## cubic MgAuAl (space group F-43m, #216)
r2SCAN results
energy of formation: -0.46 eV/atom

## tetragonal Rb2(N3)Br (space group I4/mmm, #139)
a fit to the RPA's screening (on r2SCAN's bands) results
inverse range of the screening: 1.27 Å⁻¹

## orthorhombic BiOAt (space group Pnma, #62)
r2SCAN+rVV10 results
volume: 27.2 Å³/atom

## trigonal BeScON (space group P3m1, #156)
r2SCAN results
density: 3.63 g/cm³
energy above competing phases: 204 meV/atom
cohesive energy: 6.24 eV/atom